r²SCAN gives fcc Cu Σ11 (113)[1-10] symmetric tilt grain boundary containing Ag solute (substitutional at the most compressed Cu site, one solute per 0.85 nm²) (remark: this method missed its lab check) a segregation energy from a substitutional site in bulk Cu (negative if bound) of 0.01 eV.